Calculated properties

Crystal & Symmetry & Case & Method & Remark & Result \\
\hline
ZnTe & F-43m & interstitial H next to interstitial H, in its lowest form at each charge & HSE06 & not checked against measurements & ΔE$_f$ (q = 0) at a hydrostatic volume change ΔV/V$_0$ = -1.5% 28 meV; ΔE$_f$ (q = 0) at a hydrostatic volume change ΔV/V$_0$ = +1.5% -27 meV; E$_f$(ε) − E$_f$(0) for charge state q = 0, biaxial strain ε = -2% in the (001) plane, most favorable orientation 38 meV; E$_f$(ε) − E$_f$(0) for charge state q = 0, biaxial strain ε = +2% in the (001) plane, most favorable orientation -34 meV; change in defect formation energy at -1% strain under uniaxial stress along [110] for charge state 0, most favorable orientation 8 meV; change in defect formation energy at +1% strain under uniaxial stress along [110] for charge state 0, most favorable orientation -10 meV \\
a-In–Ga–Zn–O with cation ratio In:Ga:Zn = 5:1:6 & - & O atom (bonded to 2 In and 2 Zn; 2.84 Å from the defect) at interstitial H (charge -1; as H on metal; nearest metals Zn at 1.7 Å, In at 2.0 Å, In at 2.6 Å, Zn at 3.0 Å and Ga at 3.1 Å) & HSE06 on r²SCAN geometries & such values missed their lab check; a learned potential made the glass; usually not the lowest form at this charge; the sign means little, as η is near 1 & C_Q(¹⁷O) 3.29 MHz \\
oxygen vacancy (V_O) in low-density amorphous InGaZnO$_4$ (ρ = 4.75 g/cm³) & - & 168-atom supercell, sample 4 & HSE06 + transition-state theory with r²SCAN prefactors & a learned potential made the glass; not checked against measurements; corrected for the glass's own relaxation & lg(D / cm² s⁻¹) at 100 °C for q = +2 -21.1; lg(D / cm² s⁻¹) at 200 °C for q = +2 -16.8; lg(D / cm² s⁻¹) at 300 °C for q = +2 -14.1; lg(D / cm² s⁻¹) at 400 °C for q = +2 -12.2 \\
β-Si3N4(0001) with 6.0 F and 6.0 NH per nm², after adsorbing 4.0 HF per nm² & - & 1.50 nm² cell & r²SCAN+rVV10 & a rebuilt layer, which a real surface needn't reach & Q$_{Bader}$ (mean) of added H bound to 1 N 0.42 e; mean H-N bond length for added hydrogen bonded to 1 N 1.009 Å \\